DFT results

gamma-MnO2 (space group C2/m) was studied in r2SCAN+U, where its mean phonon frequency (Mn) equals 340 cm-1 and its mean phonon frequency (O) equals 501 cm-1.
Within DFT (r2SCAN), rhombohedral Ti3La4O12 (space group R-3) is found to have a mean phonon frequency (La) of 125 cm-1, a mean phonon frequency (Ti) of 323 cm-1 and a mean phonon frequency (O) of 394 cm-1.
ScGa2AlO6 (space group C2/c) was studied in DFT (r2SCAN), where its mean phonon frequency (Sc) equals 296 cm-1, its mean phonon frequency (Ga) equals 253 cm-1, its mean phonon frequency (Al) equals 388 cm-1 and its mean phonon frequency (O) equals 487 cm-1.
orthorhombic SnPtS (space group Pca2_1) was studied in DFT (r2SCAN), where its mean phonon frequency (Pt) equals 128 cm-1, its mean phonon frequency (Sn) equals 156 cm-1 and its mean phonon frequency (S) equals 281 cm-1.
Within DFT (r2SCAN), monoclinic In2ZnCu2S5 (space group Cm) is found to have a mean phonon frequency (Cu) of 109 cm-1, a mean phonon frequency (Zn) of 143 cm-1, a mean phonon frequency (In) of 124 cm-1 and a mean phonon frequency (S) of 265 cm-1.
Within r2SCAN+rVV10, orthorhombic SnZnSbAs (space group I2_12_12_1) is found to have a mean phonon frequency (Zn) of 143 cm-1, a mean phonon frequency (Sn) of 131 cm-1, a mean phonon frequency (Sb) of 127 cm-1 and a mean phonon frequency (As) of 165 cm-1.
Within r2SCAN+rVV10, monoclinic HfAg2Ba2Se5 (space group C2/m) is found to have a mean phonon frequency (Ag) of 74 cm-1, a mean phonon frequency (Ba) of 90 cm-1, a mean phonon frequency (Hf) of 95 cm-1 and a mean phonon frequency (Se) of 134 cm-1.
cubic Pd10Mg5Si16 (space group F-43m) was studied in DFT (r2SCAN), where its mean phonon frequency (Mg) equals 186 cm-1, its mean phonon frequency (Pd) equals 145 cm-1 and its mean phonon frequency (Si) equals 297 cm-1.
Cu2HgSnTeS3 (space group Cm) was studied in DFT (r2SCAN), where its mean phonon frequency (Cu) equals 109 cm-1, its mean phonon frequency (Hg) equals 57 cm-1, its mean phonon frequency (Sn) equals 134 cm-1, its mean phonon frequency (Te) equals 119 cm-1 and its mean phonon frequency (S) equals 242 cm-1.
tetragonal AlFeSrO4 (space group I-4) was studied in r2SCAN+U, where its mean phonon frequency (Sr) equals 113 cm-1, its mean phonon frequency (Fe) equals 284 cm-1, its mean phonon frequency (Al) equals 469 cm-1 and its mean phonon frequency (O) equals 433 cm-1.
RbLaSe2 (space group R-3m) was studied in r2SCAN+rVV10, where its mean phonon frequency (Rb) equals 78 cm-1, its mean phonon frequency (La) equals 108 cm-1 and its mean phonon frequency (Se) equals 119 cm-1.
rhombohedral Au3SbS3 (space group R3c) was studied in DFT (r2SCAN), where its mean phonon frequency (Au) equals 73 cm-1, its mean phonon frequency (Sb) equals 108 cm-1 and its mean phonon frequency (S) equals 280 cm-1.
rhombohedral BaB2S4 (space group R-3c) was studied in r2SCAN+rVV10, where its mean phonon frequency (Ba) equals 75 cm-1, its mean phonon frequency (B) equals 648 cm-1 and its mean phonon frequency (S) equals 255 cm-1.
Within DFT (r2SCAN), Pb3AlF9·H2O (space group P-1) is found to have a mean phonon frequency (Pb) of 75 cm-1, a mean phonon frequency (Al) of 451 cm-1, a mean phonon frequency (O) of 393 cm-1, a mean phonon frequency (H) of 1698 cm-1 and a mean phonon frequency (F) of 259 cm-1.
monoclinic neodymium hydroxychloride (space group P2_1/m) was studied in DFT (r2SCAN), where its mean phonon frequency (Nd) equals 135 cm-1, its mean phonon frequency (O) equals 404 cm-1, its mean phonon frequency (H) equals 1626 cm-1 and its mean phonon frequency (Cl) equals 156 cm-1.
monoclinic Mg2Te2O7 (space group Cm) was studied in DFT (r2SCAN), where its mean phonon frequency (Mg) equals 318 cm-1, its mean phonon frequency (Te) equals 216 cm-1 and its mean phonon frequency (O) equals 447 cm-1.